Calculated properties

formula  case  functional  remark  calculated band gap Eg (counting any defect levels) [eV]
wurtzite GaN with Sr on 8.33% of the cation sites and Sn on 8.33% of the cation sites  stress-free, one quasi-random Ga40Sr4Sn4N48 cell  HSE06 on r²SCAN+rVV10 geometries  this method missed its lab check  2.14